Calculated properties

compound, space group, case, functional, remark, relative change in volume ΔV/V0 [%]
Hf₅AlRh₄, "P4/mmm, #123", 6 GPa, r²SCAN, -, -3.357
In4NPBi2, P3m1, at 4 GPa, PBEsol, -, -9.299
V₂Co₄PtGeSi₄, "I4mm, #107", 5 GPa, r²SCAN, -, -2.137
rhombohedral S, -, 0.5 GPa, HSE06+D3, -, -6.591
Pb₄Sn₄SeTe₇, "R3m, #160", 3 GPa, r²SCAN, -, -5.684
Zr₃Pd₄In₂, "P-3m1, #164", 9 GPa, r²SCAN, -, -5.708
Sn₅S₂Se₂Te, "R3m, #160", 0.5 GPa, PBEsol, -, -0.867
Au2Pb5, R-3m, at 0.5 GPa, r²SCAN, -, -0.944
Li₂ThBi₂, "P-3m1, #164", 3 GPa, HSE06, -, -6.345
Ti₃O, "R32, #155", 2 GPa, r²SCAN, -, -1.177
InGa₇Te₂Se₆, "P3m1, #156", 4 GPa, r²SCAN+D3(BJ), -, -9.335
BaAu2AlSn, P4/nmm, at 1.5 GPa, r²SCAN, -, -2.066
In3Ag2Co2Sb3, P3m1, at 8 GPa, r²SCAN, -, -8.123
Cu₂AsCl, "P3m1, #156", 3 GPa, r²SCAN, -, -3.824
ordered Ge₀.₈₇₅Si₀.₁₂₅C, "R3m, #160", 1.5 GPa, r²SCAN+rVV10, -, -1.337
Ba₂RuPbS₆, "P4/mmm, #123", 2 GPa, r²SCAN, -, -3.110
ordered In₀.₅Al₀.₅Se, "I-42d, #122", 1 GPa, HSE06, -, -3.985
Ba₃Nb₂TiO₉, "P-3m1, #164", 20 GPa, r²SCAN, -, -8.685
C₂₄H₁₀F₂₄N₁₀Rh₂, "P-1, #2", 0.5 GPa, rVV10, -, -3.591
TeS, "P1, #1", 0.5 GPa, PBEsol, -, -2.014
Ba₅YC₆, "C2/m, #12", 3 GPa, PBEsol, -, -5.473
TaCrW₂C₃, "R3m, #160", 12 GPa, r²SCAN, -, -3.385
r-BN, R3m, at 6 GPa, r²SCAN+rVV10, -, -9.818
MgCdZnSe₃, "P6₃mc, #186", 1.5 GPa, HSE06, -, -2.659
NbIrGa₅, "P4/mmm, #123", 10 GPa, r²SCAN, -, -6.075
LiNbO3-type ZnGeO₃, "R3c, #161", 3 GPa, HSE06, -, -1.288
In6Al2Sb3As5, R3m, at 4 GPa, r²SCAN, -, -6.191
MoW₂Se₃Te₃, "P3m1, #156", 3 GPa, r²SCAN+rVV10, -, -5.937
Hg₄Zn₂S₃Te₃, "P3m1, #156", 3 GPa, r²SCAN, -, -5.093
BaLaMn₂S₅, "P4/mmm, #123", 2 GPa, PBEsol, -, -3.904
C10H24N2NiO6, C2, at 3 GPa, r²SCAN+rVV10, doubtful: two programs disagree under rVV10, -14.59
CaRhCoP₂, "I-4m2, #119", 8 GPa, r²SCAN, -, -5.521